formula	symmetry	case	theory	remark	result
InAlZn2	No. 123	-	DFT (r2SCAN)	doubtful	Fermi-surface average of v_F 11.10 10⁵ m/s
Cu3Au-type Cu3Pt	-	-	DFT (LDA)	doubtful	Fermi-surface average of v_F 5.334 10⁵ m/s
AlZn3	R-3m	-1.5% biaxial strain in the (0001) plane	DFT (LDA)	doubtful	Fermi-surface average of v_F 13.74 10⁵ m/s
CaYPt2	No. 123	+1.5% uniaxial deformation along [001]	DFT (r2SCAN)	doubtful	Fermi-surface average of v_F 6.968 10⁵ m/s
AgZn3	No. 139	-	HSE03+SOC	doubtful	Fermi-surface average of v_F 10.52 10⁵ m/s
Sc2TeS	No. 160	-1% biaxial strain parallel to (11-20)	vdW-DF	-	Fermi-surface average of v_F 2.440 10⁵ m/s; E_strained − E_unstrained 2.159 meV per atom; average in-plane stress (tensile positive) -1.538 GPa
Zr2TiAu	No. 123	+0.8% biaxial strain parallel to (100)	DFT-PBEsol	doubtful	Fermi-surface average of v_F 2.538 10⁵ m/s
Au2CuSn	No. 6	-	hybrid DFT (HSE06)	doubtful	Fermi-surface average of v_F 9.906 10⁵ m/s